Calculated properties

At the ωB97M-V//r2SCAN+rVV10 level, AlCl3 adsorbed on hydroxylated anatase TiO2(001), with 4.7 terminal OH per nm² (coverage 0.78 per nm², intact) (remark: not checked against measurements; the real surface's reconstruction is left out; counts from the monomer, though the vapour can be largely dimers) shows an energy of adsorption, negative when adsorption is favorable of -2.20 eV. According to DFT-r2SCAN, AlN (space group P63mc) (wurtzite structure, under a constant hydrostatic tension of 2 GPa, in tension along [0001], other stresses relaxed, stress and strain counted from the hydrostatic state) has a transverse strain ε_⊥ orthogonal to [2-1-10] and the load under an applied tensile strain of 1% of -0.2 %, a transverse strain ε_⊥ orthogonal to [2-1-10] and the load under an applied tensile strain of 2.5% of -0.4 %, a transverse strain ε_⊥ orthogonal to [2-1-10] and the load under an applied tensile strain of 5% of -0.7 %, a transverse strain ε_⊥ orthogonal to [2-1-10] and the load under an applied tensile strain of 7.5% of -1.0 %, a transverse strain ε_⊥ orthogonal to [2-1-10] and the load under an applied tensile strain of 10% of -1.1 % and a transverse strain ε_⊥ orthogonal to [2-1-10] and the load under an applied tensile strain of 12.5% of -1.2 %. According to PBE0-D3(BJ)//ωB97X-D3(BJ), electron-impact cracking of GaF(OH) gas to Ga(OH)⁺ + F + 2e⁻ (remark: not checked against measurements) has a thermodynamic energy threshold E_thr at 0 K of 12.67 eV. According to DFT-HSE06, interstitial Ag in 4H-SiC (space group P63mc) (remark: a lower state may be missing; less sure for a partly filled d or f shell; the host's gap may be too narrow; this method missed its lab check) has a (+2/+1) double donor level above the valence band of 0.38 eV and a (+2/+1) double donor level below the conduction band of 2.76 eV. According to r2SCAN + Landauer transport, an hcp Ru bicrystal boundary of symmetric tilt type, GB plane (50-51), tilt axis [1-210] (remark: this method missed its lab check; may not be converged) has a RA product of 0.505 fΩ m², a 1 − T̄ (T̄ = mean electron transmission probability) of 42.0 % and a ballistic Landauer conductance per unit area of 0.8308 ×10¹⁵ S/m². According to r2SCAN+rVV10, polar orthorhombic (Pca21) HfO2 with Te on 3.12% of the cation sites (stress-free, one quasi-random Hf31TeO64 cell, uniform polarization reversal with the polar and spacer layers swapping roles) has a mean displacement of the anion sublattice relative to the cation sublattice of 0.564 angstrom and an effective charge per anion over the polarization reversal path of -1.91 e. At the r2SCAN with HSE06 band edges level, Cr on Si's site in α-quartz SiO2 (space group P3221) (remark: less sure for a partly filled d or f shell; an unsure finite-size correction; the carriers may be the host's own; a charge may not be stable; the host's gap may be too narrow; this method missed its lab check) shows a (+2/+1) double donor level above the valence band of 0.61 eV and a (+2/+1) double donor level below the conduction band of 7.18 eV. According to RPBE//r2SCAN+rVV10, the etch reaction HfF4(s) + CF3COOH(g) → HfF3(CF3COO)(g) + HF(g) of solid HfF4 (space group C2/c) (remark: only r2SCAN+rVV10 has a lab check's verdict) has an overall reaction energy per atom removed of 0.93 eV. At the harmonic transition-state theory on RPBE//rev-vdW-DF2 level, the reaction COH* → OH* + C* on Si-terminated hexagonal MoSi2(10-11) shows a log10 of the forward rate constant in s⁻¹ at 200 °C of 3.2, a log10 of the forward rate constant in s⁻¹ at 300 °C of 4.8, a log10 of the forward rate constant in s⁻¹ at 400 °C of 6.0 and a log10 of the backward rate constant in site⁻¹ s⁻¹ at 300 °C and unit coverages of -5.8. According to r2SCAN+rVV10, the etch step (*Ge)2(*SiF)SiF → the surface without it + SiF2(g) (SiF2 leaving, with its neighbour's F; Ge in place of two of the site's Si neighbours) on Si(100) 2×1 with both atoms of every dimer bearing one F (1.18 nm² cell) (remark: this method missed its lab check on desorption; for the first to leave a perfect terrace) has a reaction energy including product desorption of 4.57 eV. According to r2SCAN+rVV10, the reaction Mg-O + HF → Mg-F + H-O of one molecule with one Mg-O bond in amorphous MgSiO3 (at one 2.02 Å bond picked for a low product, with the attacked Mg bonded to 5 O, and the leaving O to 1 Si and 2 Mg at angles of 91° and 137° to the bond) (remark: a learned potential made the glass; other bonds change too; counted from a lower form of the glass) has a zero-point contribution to the precursor-state energy (referenced to the gas-phase molecule and pristine glass) of 0.05 eV and a zero-point contribution to the energy of reaction (referenced to the isolated molecule and pristine glass) of 0.10 eV. According to LAK, L12 Ni3Ge (r2SCAN structure) has a G/A (ballistic) across (001) of 0.301 ×10¹⁵ S/m², a G/A (ballistic) across (110) of 0.334 ×10¹⁵ S/m² and a G/A (ballistic) across (111) of 0.336 ×10¹⁵ S/m².